Computed values

## In-O bond breaking by H2O, with assistance from NH3, in the water-solvated In(OH)2(H2O)-OIn(OH)2(H2O) cluster model of In2O3, explicit solvation by 3 extra waters, 1 molar etchant, hydrolytic mechanism
LC-ωPBE-D3(BJ)/SMD//B3LYP-D4 results
remark: this method missed its lab check; the change with temperature is unreliable; rough, as its top isn't a saddle; the metal has fewer neighbors than in many solids, so may react far more easily than its film; the metal may hold too few waters; ωB97M-V's barriers on metals are below measured ones; forms with a further bridge, which can be much lower, were left out
log10(k_Eyring/s⁻¹) per bond at 80 °C with 1 mol/L etchant: 8.0

## aqueous oxidation of the Ge-Ge bond of GeH3-GeH3 (a cluster model of germanium) by peracetic acid, oxidation by a one-step mechanism, 1 mol dm⁻³ etchant, 3 explicit water molecules added
ωB97M-V/SMD//B3LYP-D4 results
remark: this method missed its lab check; B3LYP-D4 and ωB97M-V disagree, so the saddle may be misplaced; probably too high, as this functional overestimates saddles with a long O-O bond; ωB97M-V's barriers for Ge and SiGe are far above those from measured etch rates
log10(k_Eyring/s⁻¹) per bond at 25 °C with 1 mol/L etchant: -14.1
decimal logarithm of the second-order Eyring rate coefficient per bond in dm³ mol⁻¹ s⁻¹ at 25 °C and infinite dilution: -14.1

## aqueous cleavage of the Si-O bond of Si(C(CH3)3)(CH3)2-OSiH3 (a cluster model of a silylated oxide or low-k film) by F⁻, 3 additional explicit H₂O, etchant at 1 mol L⁻¹, associative reaction path
r²SCAN-D4/SMD//B3LYP-D4 results
remark: this method missed its lab check; the change with temperature is unreliable
log10(k_Eyring/s⁻¹) per bond at 80 °C with 1 mol/L etchant: -4.5

## the aqueous cleavage of the Ge-Ge bond of Ge(GeH3)(OH)2-GeH3 (a cluster model of germanium) by HF2⁻, 2 further explicit waters, etchant at 1 mol/L, direct path with no adduct
PBE0-D3(BJ)/SMD//B3LYP-D4 results
remark: this method missed its lab check; the change with temperature is unreliable; ωB97M-V's barriers for Ge and SiGe are far above those from measured etch rates
log10(k_Eyring/s⁻¹) per bond at 80 °C with 1 mol/L etchant: -6.3

## cleavage of the B–O bond in the borosilicate glass model cluster B(OH)2-OSi(OH)3 by aqueous HF, no additional explicit waters, 1 M etchant, associative pathway
LC-ωPBE-D3(BJ)/SMD//B3LYP-D4 results
remark: this method missed its lab check; the change with temperature is unreliable
log10(k_Eyring/s⁻¹) per bond at 80 °C with 1 mol/L etchant: -2.7

## the aqueous oxidation of the Ge-Si bond of Ge(OH)3-SiH3 (a cluster model of SiGe) by H2O2 with HF, 3 further explicit waters, etchant at 1 mol/L, its parts already together, multistep oxidation
r²SCAN-D4/SMD//B3LYP-D4 results
remark: this method missed its lab check; the change with temperature is unreliable; ωB97M-V's barriers for Ge and SiGe are far above those from measured etch rates
lg(k/s⁻¹) per bond from Eyring theory at 80 °C and c(preassociated etchant) = 1 mol/L: 6.0

## the aqueous oxidation of the Ge-Ge bond of GeH(GeH3)(SiH3)-GeH3 (a cluster model of SiGe) by H2O2, 3 further explicit waters, etchant at 1 mol/L, one-step oxidation
ωB97M-V/SMD//B3LYP-D4 results
remark: this method missed its lab check; the change with temperature is unreliable; ωB97M-V's barriers for Ge and SiGe are far above those from measured etch rates
log10(k_Eyring/s⁻¹) per bond at 80 °C with 1 mol/L etchant: -14.2

## HF-mediated Si–N bond cleavage in the Si(NHSiH3)(NH2)2-NH2 cluster model of SiN_x in water, 3 additional explicit H₂O, etchant at 1 mol L⁻¹, associative reaction path
r²SCAN-D4/SMD//B3LYP-D4 results
remark: this method missed its lab check; the change with temperature is unreliable; ωB97M-V's Si-N barriers are far below those from measured etch rates
log10(k_Eyring/s⁻¹) per bond at 80 °C with 1 mol/L etchant: 9.7

## the aqueous oxidation of the Si-Ge bond of Si(OSiH3)2(GeH3)-GeH3 (a cluster model of SiGe under its native oxide) by HO2⁻, 3 further explicit waters, etchant at 1 mol/L, multistep oxidation
r²SCAN-D4/SMD//B3LYP-D4 results
remark: this method missed its lab check; rough, as its top isn't a saddle; ωB97M-V's barriers for Ge and SiGe are far above those from measured etch rates
log10(k_Eyring/s⁻¹) per bond at 25 °C with 1 mol/L etchant: 6.7

## the aqueous cleavage of the Si-Si bond of SiH(OSiH3)2-SiH3 (a cluster model of silicon's native oxide) by F⁻ with NH4⁺, 3 further explicit waters, etchant at 1 mol/L, its parts already together, associative path
ωB97M-V/C-PCM//B3LYP-D4 results
remark: this method missed its lab check; the change with temperature is unreliable; B3LYP-D4 and ωB97M-V disagree, so the saddle may be misplaced
lg(k/s⁻¹) per bond from Eyring theory at 80 °C and c(preassociated etchant) = 1 mol/L: 2.7

## splitting of Si(OH)3–CH3 (a cluster mimicking low-k organosilica) at the Si–C bond by OH⁻ under aqueous conditions, 6 additional explicit H₂O, etchant at 1 mol L⁻¹, associative reaction path
ωB97M-V/C-PCM//B3LYP-D4 results
remark: this method missed its lab check; the change with temperature is unreliable; B3LYP-D4 and ωB97M-V disagree, so the saddle may be misplaced
log10(k_Eyring/s⁻¹) per bond at 80 °C with 1 mol/L etchant: -7.1

## the aqueous cleavage of the Si-N bond of SiCl(OH)2-NHSiH3 (a cluster model of nitride with leftover Cl) by H3PO4 with H3O⁺, 3 further explicit waters, etchant at 1 mol/L, its parts already together, associative path
ωB97M-V/C-PCM//B3LYP-D4 results
remark: this method missed its lab check; the change with temperature is unreliable; ωB97M-V's Si-N barriers are far below those from measured etch rates
lg(k/s⁻¹) per bond from Eyring theory at 80 °C and c(preassociated etchant) = 1 mol/L: 5.2
lg(k/s⁻¹) per bond from Eyring theory at 160 °C and c(preassociated etchant) = 1 mol/L: 4.6